{"compound": "molybdenum disilicide(001) slab", "space_group": "Pnma, #62", "system": "4.2-Å-thick slab", "method": "BLYP", "remark": "doubtful: it includes the strain energy of another functional's geometry", "specific surface energy [J/m²]": 2.01}
{"compound": "ordered Hf1.5Ti0.5Pd(110) slab", "space_group": "P4mm, #99", "system": "9.1-Å-thick slab", "method": "SG4", "WF [eV]": 3.83}